First-principles data

TiF3 [Pm-3m] by PBEsol → density of states N(E) averaged over approximately EF ± 0.2 eV 0.541 states/eV per atom, ⟨vF⟩ 2.647 10⁵ m/s, spin polarisation of the electronic states near the Fermi level 99.04 %, modulus of rigidity (Hill average) 47.19 GPa, Hill-averaged Young's modulus 124.2 GPa, C11 284.2 GPa
TiMo2TaSi4 [Pmm2], +2.4% biaxial strain in the (100) plane, other dimensions held by PBEsol (remark: doubtful) → density of states N(E) averaged over approximately EF ± 0.2 eV 0.471 states/eV per atom, strain-induced change in total energy 21.76 meV atom⁻¹
Mn2Pt3 [I4/mmm, no. 139] by optB88-vdW (remark: not the ground state) → density of states N(E) averaged over approximately EF ± 0.2 eV 0.681 states/eV per atom, spin polarisation of the electronic states near the Fermi level 16.92 %, maximum local spin moment 3.770 μ_B
CeRu2As2 [I4/mmm, no. 139] by PBEsol+SOC → density of states N(E) averaged over approximately EF ± 0.2 eV 1.347 states/eV per atom, maximum local spin moment 0.422 μ_B, largest magnitude of the atomic orbital moment μL 0.355 μ_B